According to r2SCAN+rVV10, single Sb atom on freestanding monolayer 1H-MoSe$_2$ with one Mo and its six coordinating Se atoms removed (adsorption configuration, supercell of 74 atoms excluding the adatom) has a highest filled level relative to the vacuum (on the atom's side) of -5.37 eV and a lowest empty level relative to the vacuum (on the atom's side) of -5.15 eV.
According to r2SCAN+rVV10, free-standing monolayer 1H-WSe2 with two Se vacancies, one in each face and as close as they can be (in a periodic sheet of 79 atoms) has a highest filled level relative to the vacuum of -5.39 eV and a lowest empty level relative to the vacuum of -4.09 eV.
At the r2SCAN+rVV10 level, lone vanadium atom on a free-standing one-layer 1T-PtSe$_2$ membrane with one missing Se atom in the top face (as adsorbed, incident from above, supercell with 47 atoms in the sheet) shows a highest filled level relative to the vacuum (on the atom's side) of -5.62 eV and a lowest empty level relative to the vacuum (on the atom's side) of -4.47 eV.
According to r2SCAN+rVV10, single Mo atom on freestanding pristine monolayer 1T-PtS$_2$ (adsorption configuration, supercell of 48 atoms excluding the adatom) has a highest filled level relative to the vacuum (on the atom's side) of -5.15 eV and a lowest empty level relative to the vacuum (on the atom's side) of -4.73 eV.
According to HSE06+rVV10 on r2SCAN+rVV10 geometries, single Sn atom on suspended single-layer GaSe with one V_Se in the top face (as adsorbed, incident from above, supercell with 63 atoms in the sheet) has a highest filled level relative to the vacuum (on the atom's side) of -5.75 eV and a lowest empty level relative to the vacuum (on the atom's side) of -4.62 eV.
According to HSE06+rVV10 on r2SCAN+rVV10 geometries, one Ag atom on a free-standing octahedral (1T) ZrS$_2$ monolayer missing one S atom from the upper face and a nearest S atom from the lower face (adsorption configuration, supercell of 46 atoms excluding the adatom) has a highest filled level relative to the vacuum (on the atom's side) of -5.13 eV and a lowest empty level relative to the vacuum (on the atom's side) of -4.84 eV.
According to HSE06+rVV10 on r2SCAN+rVV10 geometries, free-standing pristine monolayer GaS has a highest filled level relative to the vacuum of -6.94 eV and a lowest empty level relative to the vacuum of -3.62 eV.
According to HSE06+rVV10 on r2SCAN+rVV10 geometries, one Fe atom on free-standing monolayer h-BN with a 21.8° tilt boundary of pentagons and heptagons, with B-B bonds (where it lands from above, in a periodic sheet of 96 atoms) (remark: the cell has a second, opposite boundary) has a highest filled level relative to the vacuum (on the atom's side) of -4.10 eV and a lowest empty level relative to the vacuum (on the atom's side) of -2.18 eV.
At the HSE06+rVV10 on r2SCAN+rVV10 geometries level, single Ir atom on freestanding 1H-MoSe$_2$ monolayer with one Se vacancy in the top Se layer (as adsorbed, incident from above, supercell with 80 atoms in the sheet) shows a highest filled level relative to the vacuum (on the atom's side) of -5.54 eV and a lowest empty level relative to the vacuum (on the atom's side) of -4.40 eV.
At the HSE06+rVV10 on r2SCAN+rVV10 geometries level, single Bi adatom on a free-standing pristine 1H-MoS$_2$ monolayer (adsorption configuration, supercell of 81 atoms excluding the adatom) shows a highest filled level relative to the vacuum (on the atom's side) of -5.48 eV and a lowest empty level relative to the vacuum (on the atom's side) of -4.18 eV.
According to r2SCAN+rVV10, lone tantalum atom on a free-standing one-layer 1T-HfSe$_2$ membrane with one missing Se atom in the top face (as adsorbed, incident from above, supercell with 47 atoms in the sheet) has a highest filled level relative to the vacuum (on the atom's side) of -5.14 eV and a lowest empty level relative to the vacuum (on the atom's side) of -4.68 eV.
According to HSE06+rVV10 on r2SCAN+rVV10 geometries, one Sc atom on free-standing monolayer h-BN with a 21.8° tilt boundary of pentagons and heptagons, with B-B bonds (where it lands from above, in a periodic sheet of 96 atoms) (remark: the cell has a second, opposite boundary) has a highest filled level relative to the vacuum (on the atom's side) of -3.59 eV and a lowest empty level relative to the vacuum (on the atom's side) of -2.24 eV.
According to r2SCAN+rVV10, single Fe atom on freestanding monolayer 1H-MoSe$_2$ with a V_Mo defect (adsorption configuration, supercell of 80 atoms excluding the adatom) has a highest filled level relative to the vacuum (on the atom's side) of -5.08 eV and a lowest empty level relative to the vacuum (on the atom's side) of -4.64 eV.
At the r2SCAN+rVV10 level, single Mg atom on freestanding monolayer 1H-MoSe$_2$ with one Mo and its six coordinating Se atoms removed (adsorption configuration, supercell of 74 atoms excluding the adatom) shows a highest filled level relative to the vacuum (on the atom's side) of -5.40 eV and a lowest empty level relative to the vacuum (on the atom's side) of -5.24 eV.
At the r2SCAN+rVV10 level, single Sn adatom on a free-standing pristine 1H-MoTe$_2$ monolayer (adsorption configuration, supercell of 63 atoms excluding the adatom) shows a highest filled level relative to the vacuum (on the atom's side) of -4.58 eV and a lowest empty level relative to the vacuum (on the atom's side) of -3.90 eV.
According to HSE06+rVV10 on r2SCAN+rVV10 geometries, Nb on free-standing 1L h-BN with a V_B whose 3 under-coordinated rim atoms are replaced by O (adsorption configuration, supercell of 71 atoms excluding the adatom) has a highest filled level relative to the vacuum (on the atom's side) of -3.47 eV and a lowest empty level relative to the vacuum (on the atom's side) of -1.67 eV.